Computed values

Within HSE06+D3(BJ), HfTe2 [P63mc] (at 3 GPa) is found to have a theoretical electronic band gap of 0.00 eV.
Within HSE06 hybrid DFT, CsK3Zn2Se4 [Cm] is found to have a theoretical electronic band gap of 3.09 eV.
Measurements on unstrained GaAs0.5Sb0.5 (alloy, F-43m) find a band gap of 0.81 eV. AsGa2Sb [P3m1] (+2.4% uniaxial strain along [11-20], other dimensions held) was studied in HISS, where its theoretical electronic band gap equals 0.38 eV.
Within DFT (PBEsol), Ca2Zn2SiGa [P-6m2] is found to have a theoretical electronic band gap of 0.00 eV.
AsGa4P2Sb [P-4m2] was studied in r2SCAN meta-GGA, where its theoretical electronic band gap equals 0.85 eV.
Fe2LaLuO6 [R32] was studied in PBEsol+DMFT, where its theoretical electronic band gap equals 2.92 eV.
Al3Ti2Zn [P6_3/mmc] was studied in PBEsol+DMFT, where its theoretical electronic band gap equals 0.00 eV.
Al3As2P [P3m1] (at 3 GPa) was studied in DFT (PBEsol), where its theoretical electronic band gap equals 1.18 eV.
Within HSE06 hybrid DFT, Ag2InO4 [I4_1/a] is found to have a theoretical electronic band gap of 0.00 eV.
AsMg2Ni3 [R-3m] was studied in mBEEF, where its theoretical electronic band gap equals 0.00 eV.
Within WC, F4InKTl2 [Pm] is found to have a theoretical electronic band gap of 2.10 eV.
Mg2Cd2SeTe3 [Amm2] was studied in WC, where its theoretical electronic band gap equals 1.07 eV.
SiV2 [I4/mcm] was studied in HSE03, where its theoretical electronic band gap equals 0.00 eV.
Within r²SCAN+D3(BJ)-ATM, As5Ga6P [C222] is found to have a theoretical electronic band gap of 1.27 eV.
Within HSE06 hybrid DFT, Rh3Si [P4/mmm] is found to have a theoretical electronic band gap of 0.00 eV.
Within HSE06 hybrid DFT, GaSn2Zr [I4/mmm] is found to have a theoretical electronic band gap of 0.00 eV.
Within HSE06 hybrid DFT, GaK2Se6Tl [Cm] is found to have a theoretical electronic band gap of 0.68 eV.
Within DFT-LDA, ScHfAu2 [I4/mmm] (on the lattice of ScHfIr2) is found to have a theoretical electronic band gap of 0.00 eV.
Ga2N5PSi2Sr2 [P1] was studied in DSH, where its theoretical electronic band gap equals 3.93 eV.
Ba2IrNi [R3m] was studied in optB88-vdW, where its theoretical electronic band gap equals 0.00 eV.
Within DFT (PBEsol), B4CaTi [P6/mmm] is found to have a theoretical electronic band gap of 0.00 eV.
Within DD-r²SCANH, Cl4InMgTl [Cm] is found to have a theoretical electronic band gap of 4.48 eV.
Within revM11, Mg2CdO3 [P-3m1] (+1.6% biaxial strain in the (10-10) plane) is found to have a theoretical electronic band gap of 9.25 eV.
Within DFT-LDA, NaClF2 [P63/mmc] is found to have a theoretical electronic band gap of 1.81 eV.